DFT (r2SCAN) predicts that a (10-10)-oriented surface of MoN (space group P63/mmc) has a surface energy per unit area of 2.2 J m-2.
DFT (r2SCAN) gives Y16Si12S (space group P1) (no spin) a V/N of 24 Å³ per atom.
a constant relaxation time in r2SCAN with spin-orbit coupling predicts that Rb3AuPb4 (space group Pmmn) (temperature: 300, doping: 20) has a Seebeck coefficient at room temperature and an electron concentration of 10²⁰ cm⁻³ in the constant relaxation time approximation of -143 μV/K and a thermopower at room temperature for hole doping of 10²⁰ cm⁻³ within the constant scattering time approximation of 198 μV/K.
DFT (r2SCAN) predicts that Ba3Pd6In5 (space group Immm) has a B0 of 59 GPa.
r2SCAN+rVV10 gives Hg2CdTeS2 (space group Cmc21) a calculated electronic band gap of 0.3 eV.
the study of a defect (r2SCAN, against HSE06's band edges, with one trapped carrier's self-interaction removed) gives a beryllium dopant on an aluminum site (Be_Al) in Al4C2SeS (space group I-4) a formation energy of the defect with the Fermi level at mid-gap, under growth conditions that favour it of 1.91 eV.
the RPA on the rivals' mixture (on r2SCAN's orbitals) predicts that HfSnO4 (space group Cmmm) has a ΔE_RPA relative to the competing phase mixture of 25 meV per atom.
r2SCAN+rVV10 predicts that HgIn2Te4 (space group I-42m) has a net magnetic moment μ of 0.0 μ_B/atom.
DFT (r2SCAN) predicts that the (112) surface of Ca2AuGa7 (space group P4mm) has a r²SCAN adsorption energy E_ads of molecularly adsorbed H2 of -0.11 eV.
DFT (r2SCAN) predicts that TaMo3Ga2C2 (space group P3m1) has a mass density of 9.72 g/cm³, a formation energy with respect to competing phases of 69 meV per atom, a cohesive energy per atom of 5.95 eV/atom and a total density of states (TDOS) at EF of 0.53 per eV per atom.
DFT (r2SCAN) gives CaPdF4 (space group I4/mcm) a net magnetic moment μ of 0.0 μ_B/atom.
DFT (r2SCAN) predicts that Fe4CoAl2 (space group R-3m) has a net magnetic moment μ of 1.6 μ_B/atom.